DFT results

[r2SCAN] La5Zn in P4/mmm, No. 123: plasma frequency = 3.07 eV, rms Fermi velocity ⟨v_F²⟩^(1/2) = 3.40 ×10⁵ m/s, ρ·λ = 18.9 ×10⁻¹⁶ Ω m², plasma frequency along the direction where it is lowest = 2.07 eV, Drude plasma energy (maximum over directions) = 3.46 eV, resistivity–mean free path product along the best axis = 15.3 ×10⁻¹⁶ Ω m²
[r2SCAN] In6Sn in R-3: plasma frequency = 8.44 eV, rms Fermi velocity ⟨v_F²⟩^(1/2) = 13.1 ×10⁵ m/s, ρ·λ = 9.47 ×10⁻¹⁶ Ω m², plasma frequency along the direction where it is lowest = 7.95 eV, Drude plasma energy (maximum over directions) = 8.67 eV, resistivity–mean free path product along the best axis = 9.30 ×10⁻¹⁶ Ω m²
[r2SCAN] VZn3 in P4/mmm, No. 123: plasma frequency = 3.26 eV, rms Fermi velocity ⟨v_F²⟩^(1/2) = 3.78 ×10⁵ m/s, ρ·λ = 18.8 ×10⁻¹⁶ Ω m², plasma frequency along the direction where it is lowest = 2.78 eV, Drude plasma energy (maximum over directions) = 4.06 eV, resistivity–mean free path product along the best axis = 12.1 ×10⁻¹⁶ Ω m²
[r2SCAN] MgV2Ir3 in P4/mmm, No. 123: plasma frequency = 5.02 eV, rms Fermi velocity ⟨v_F²⟩^(1/2) = 4.93 ×10⁵ m/s, ρ·λ = 10.6 ×10⁻¹⁶ Ω m², plasma frequency along the direction where it is lowest = 3.52 eV, Drude plasma energy (maximum over directions) = 5.62 eV, resistivity–mean free path product along the best axis = 8.75 ×10⁻¹⁶ Ω m²
[r2SCAN+rVV10] Bi10Se3 in R-3m: plasma frequency = 1.20 eV, rms Fermi velocity ⟨v_F²⟩^(1/2) = 5.21 ×10⁵ m/s, ρ·λ = 194 ×10⁻¹⁶ Ω m², plasma frequency along the direction where it is lowest = 1.02 eV, Drude plasma energy (maximum over directions) = 1.28 eV, resistivity–mean free path product along the best axis = 176 ×10⁻¹⁶ Ω m²
[r2SCAN] Sr2Ni4SnAs3 in P-4m2, No. 115: plasma frequency = 3.98 eV, rms Fermi velocity ⟨v_F²⟩^(1/2) = 4.30 ×10⁵ m/s, ρ·λ = 13.9 ×10⁻¹⁶ Ω m², plasma frequency along the direction where it is lowest = 2.81 eV, Drude plasma energy (maximum over directions) = 4.46 eV, resistivity–mean free path product along the best axis = 11.5 ×10⁻¹⁶ Ω m²
[r2SCAN] PdSbSe in P213: plasma frequency = 2.92 eV, rms Fermi velocity ⟨v_F²⟩^(1/2) = 3.89 ×10⁵ m/s, ρ·λ = 25.8 ×10⁻¹⁶ Ω m²
[r2SCAN] Yb7Co4InGe12 in P4/m, No. 83: plasma frequency = 2.21 eV, rms Fermi velocity ⟨v_F²⟩^(1/2) = 2.17 ×10⁵ m/s, ρ·λ = 23.6 ×10⁻¹⁶ Ω m², plasma frequency along the direction where it is lowest = 1.43 eV, Drude plasma energy (maximum over directions) = 3.26 eV, resistivity–mean free path product along the best axis = 12.0 ×10⁻¹⁶ Ω m²
[r2SCAN+rVV10] Ba5O4 in I4/m, No. 87: plasma frequency = 2.90 eV, rms Fermi velocity ⟨v_F²⟩^(1/2) = 4.92 ×10⁵ m/s, ρ·λ = 29.6 ×10⁻¹⁶ Ω m², plasma frequency along the direction where it is lowest = 2.10 eV, Drude plasma energy (maximum over directions) = 4.04 eV, resistivity–mean free path product along the best axis = 16.1 ×10⁻¹⁶ Ω m²
[r2SCAN] YMg3Cu3 in P6_3/m, No. 176: plasma frequency = 4.25 eV, rms Fermi velocity ⟨v_F²⟩^(1/2) = 5.34 ×10⁵ m/s, ρ·λ = 15.6 ×10⁻¹⁶ Ω m², plasma frequency along the direction where it is lowest = 3.76 eV, Drude plasma energy (maximum over directions) = 5.07 eV, resistivity–mean free path product along the best axis = 11.2 ×10⁻¹⁶ Ω m²
[r2SCAN] Y2Ni5P3 in Cmc2_1, No. 36: plasma frequency = 2.25 eV, rms Fermi velocity ⟨v_F²⟩^(1/2) = 2.42 ×10⁵ m/s, ρ·λ = 24.6 ×10⁻¹⁶ Ω m², plasma frequency along the direction where it is lowest = 1.17 eV, Drude plasma energy (maximum over directions) = 3.06 eV, resistivity–mean free path product along the best axis = 13.7 ×10⁻¹⁶ Ω m²
[r2SCAN] Ti3Ag2 in I4/mmm: plasma frequency = 2.30 eV, rms Fermi velocity ⟨v_F²⟩^(1/2) = 2.17 ×10⁵ m/s, ρ·λ = 22.6 ×10⁻¹⁶ Ω m², plasma frequency along the direction where it is lowest = 1.90 eV, Drude plasma energy (maximum over directions) = 2.47 eV, resistivity–mean free path product along the best axis = 20.0 ×10⁻¹⁶ Ω m²
[r2SCAN] Ca2Si9B36C in Cm, No. 8: plasma frequency = 1.52 eV, rms Fermi velocity ⟨v_F²⟩^(1/2) = 1.84 ×10⁵ m/s, ρ·λ = 42.6 ×10⁻¹⁶ Ω m², plasma frequency along the direction where it is lowest = 1.23 eV, Drude plasma energy (maximum over directions) = 1.76 eV, resistivity–mean free path product along the best axis = 33.5 ×10⁻¹⁶ Ω m²
[r2SCAN] Zr3Ru2Ir in P4/mmm, No. 123: plasma frequency = 4.57 eV, rms Fermi velocity ⟨v_F²⟩^(1/2) = 5.68 ×10⁵ m/s, ρ·λ = 14.4 ×10⁻¹⁶ Ω m², plasma frequency along the direction where it is lowest = 4.09 eV, Drude plasma energy (maximum over directions) = 4.79 eV, resistivity–mean free path product along the best axis = 13.0 ×10⁻¹⁶ Ω m²
[r2SCAN] Ca2Rh5Ga4 in Fmmm, No. 69: plasma frequency = 2.98 eV, rms Fermi velocity ⟨v_F²⟩^(1/2) = 3.31 ×10⁵ m/s, ρ·λ = 20.9 ×10⁻¹⁶ Ω m², plasma frequency along the direction where it is lowest = 2.09 eV, Drude plasma energy (maximum over directions) = 3.99 eV, resistivity–mean free path product along the best axis = 13.2 ×10⁻¹⁶ Ω m²
[r2SCAN] ZrTi5Ir6 in Immm, No. 71: plasma frequency = 3.50 eV, rms Fermi velocity ⟨v_F²⟩^(1/2) = 3.35 ×10⁵ m/s, ρ·λ = 15.6 ×10⁻¹⁶ Ω m², plasma frequency along the direction where it is lowest = 3.31 eV, Drude plasma energy (maximum over directions) = 3.67 eV, resistivity–mean free path product along the best axis = 12.1 ×10⁻¹⁶ Ω m²
[r2SCAN] Y3PdPtAgIn3 in P-6: plasma frequency = 3.64 eV, rms Fermi velocity ⟨v_F²⟩^(1/2) = 4.97 ×10⁵ m/s, ρ·λ = 20.8 ×10⁻¹⁶ Ω m², plasma frequency along the direction where it is lowest = 2.76 eV, Drude plasma energy (maximum over directions) = 4.96 eV, resistivity–mean free path product along the best axis = 12.1 ×10⁻¹⁶ Ω m²
[r2SCAN] MgAuGa in Pnma: plasma frequency = 5.79 eV, rms Fermi velocity ⟨v_F²⟩^(1/2) = 8.87 ×10⁵ m/s, ρ·λ = 13.9 ×10⁻¹⁶ Ω m², plasma frequency along the direction where it is lowest = 5.53 eV, Drude plasma energy (maximum over directions) = 6.05 eV, resistivity–mean free path product along the best axis = 12.1 ×10⁻¹⁶ Ω m²
[r2SCAN] Mn6Ni16P7 in Fm-3m, No. 225: plasma frequency = 1.33 eV, rms Fermi velocity ⟨v_F²⟩^(1/2) = 1.88 ×10⁵ m/s, ρ·λ = 58.3 ×10⁻¹⁶ Ω m²
[r2SCAN] PtCu14Au in Amm2, No. 38: plasma frequency = 6.41 eV, rms Fermi velocity ⟨v_F²⟩^(1/2) = 7.90 ×10⁵ m/s, ρ·λ = 10.1 ×10⁻¹⁶ Ω m², plasma frequency along the direction where it is lowest = 5.76 eV, Drude plasma energy (maximum over directions) = 7.01 eV, resistivity–mean free path product along the best axis = 9.01 ×10⁻¹⁶ Ω m²
[r2SCAN] Pd4ZnIn3 in P4/mmm, No. 123: plasma frequency = 7.10 eV, rms Fermi velocity ⟨v_F²⟩^(1/2) = 9.83 ×10⁵ m/s, ρ·λ = 9.83 ×10⁻¹⁶ Ω m², plasma frequency along the direction where it is lowest = 6.43 eV, Drude plasma energy (maximum over directions) = 7.41 eV, resistivity–mean free path product along the best axis = 8.95 ×10⁻¹⁶ Ω m²
[r2SCAN] Ca3Ag2Zn4 in C2/m, No. 12: plasma frequency = 5.40 eV, rms Fermi velocity ⟨v_F²⟩^(1/2) = 6.65 ×10⁵ m/s, ρ·λ = 12.0 ×10⁻¹⁶ Ω m², plasma frequency along the direction where it is lowest = 4.81 eV, Drude plasma energy (maximum over directions) = 5.89 eV, resistivity–mean free path product along the best axis = 9.70 ×10⁻¹⁶ Ω m²
[r2SCAN] Mo12AlGe3 in Pmmm: plasma frequency = 5.14 eV, rms Fermi velocity ⟨v_F²⟩^(1/2) = 5.70 ×10⁵ m/s, ρ·λ = 10.9 ×10⁻¹⁶ Ω m², plasma frequency along the direction where it is lowest = 4.93 eV, Drude plasma energy (maximum over directions) = 5.25 eV, resistivity–mean free path product along the best axis = 10.3 ×10⁻¹⁶ Ω m²
[r2SCAN] CrZn8 in I4/mmm, No. 139: plasma frequency = 6.90 eV, rms Fermi velocity ⟨v_F²⟩^(1/2) = 10.2 ×10⁵ m/s, ρ·λ = 11.2 ×10⁻¹⁶ Ω m², plasma frequency along the direction where it is lowest = 6.49 eV, Drude plasma energy (maximum over directions) = 7.66 eV, resistivity–mean free path product along the best axis = 9.44 ×10⁻¹⁶ Ω m²
[r2SCAN] Cr2CoB2 in Immm: plasma frequency = 2.52 eV, rms Fermi velocity ⟨v_F²⟩^(1/2) = 1.59 ×10⁵ m/s, ρ·λ = 12.9 ×10⁻¹⁶ Ω m², plasma frequency along the direction where it is lowest = 2.02 eV, Drude plasma energy (maximum over directions) = 2.76 eV, resistivity–mean free path product along the best axis = 10.9 ×10⁻¹⁶ Ω m²
[r2SCAN] TiRuIr2 in P4/mmm, No. 123: plasma frequency = 6.77 eV, rms Fermi velocity ⟨v_F²⟩^(1/2) = 5.00 ×10⁵ m/s, ρ·λ = 5.98 ×10⁻¹⁶ Ω m², plasma frequency along the direction where it is lowest = 6.66 eV, Drude plasma energy (maximum over directions) = 6.82 eV, resistivity–mean free path product along the best axis = 5.84 ×10⁻¹⁶ Ω m²
[r2SCAN+rVV10] Bi2Cu2InO4S2 in I4/mmm, No. 139: plasma frequency = 1.72 eV, rms Fermi velocity ⟨v_F²⟩^(1/2) = 2.78 ×10⁵ m/s, ρ·λ = 47.5 ×10⁻¹⁶ Ω m², plasma frequency along the direction where it is lowest = 0.31 eV, Drude plasma energy (maximum over directions) = 2.10 eV, resistivity–mean free path product along the best axis = 32.2 ×10⁻¹⁶ Ω m²
[r2SCAN] ThRe4Si2 in Pnnm, No. 58: plasma frequency = 2.00 eV, rms Fermi velocity ⟨v_F²⟩^(1/2) = 2.58 ×10⁵ m/s, ρ·λ = 34.7 ×10⁻¹⁶ Ω m², plasma frequency along the direction where it is lowest = 1.01 eV, Drude plasma energy (maximum over directions) = 2.98 eV, resistivity–mean free path product along the best axis = 17.0 ×10⁻¹⁶ Ω m²
[r2SCAN] FeCo3 in P2/m: plasma frequency = 7.15 eV, rms Fermi velocity ⟨v_F²⟩^(1/2) = 5.38 ×10⁵ m/s, ρ·λ = 7.10 ×10⁻¹⁶ Ω m², plasma frequency along the direction where it is lowest = 6.93 eV, Drude plasma energy (maximum over directions) = 7.30 eV, resistivity–mean free path product along the best axis = 6.12 ×10⁻¹⁶ Ω m²
[r2SCAN] CeMgTl in P-62m, No. 189: plasma frequency = 0.57 eV, rms Fermi velocity ⟨v_F²⟩^(1/2) = 2.66 ×10⁵ m/s, ρ·λ = 437 ×10⁻¹⁶ Ω m², plasma frequency along the direction where it is lowest = 0.38 eV, Drude plasma energy (maximum over directions) = 0.84 eV, resistivity–mean free path product along the best axis = 228 ×10⁻¹⁶ Ω m²
[r2SCAN] CaY5Au6 in Cmmm, No. 65: plasma frequency = 4.68 eV, rms Fermi velocity ⟨v_F²⟩^(1/2) = 6.00 ×10⁵ m/s, ρ·λ = 14.5 ×10⁻¹⁶ Ω m², plasma frequency along the direction where it is lowest = 4.40 eV, Drude plasma energy (maximum over directions) = 4.99 eV, resistivity–mean free path product along the best axis = 13.2 ×10⁻¹⁶ Ω m²
[r2SCAN] ScMgZr in P4/nmm: plasma frequency = 3.20 eV, rms Fermi velocity ⟨v_F²⟩^(1/2) = 3.72 ×10⁵ m/s, ρ·λ = 19.2 ×10⁻¹⁶ Ω m², plasma frequency along the direction where it is lowest = 1.85 eV, Drude plasma energy (maximum over directions) = 3.69 eV, resistivity–mean free path product along the best axis = 14.4 ×10⁻¹⁶ Ω m²